Simulation summary

1. Nb₃CrMo₄ in P4/mmm, on the lattice of Nb3TiMo4: r²SCAN DOS within ~0.2 eV of EF 0.541 states/eV per atom